Calculated properties

formula; system; functional; transition-state volume per cation [Å^3]; c/a ratio at the saddle point; calculated band-gap energy (at the transition state) [eV]
In-doped wurtzite AlN with In on 33.3% of cation sites; (0001) film, ε_xx = ε_yy = 0%, single SQS cell (Al32In16N48), lowest unconstrained switching pathway found, 48 f.u. switched; r²SCAN+rVV10; 24.35; 1.651; 2.02